Calculated properties

r²SCAN predicts that Al1 O3 Ti1 [Pnma, orthorhombic] (remark: doubtful: the reference from which the result counts may be unsound) has an energy of mixing ΔE_mix (reference states: Al2O3 and Ti2O3, both in space group Pbcn) of 18.31 meV per atom.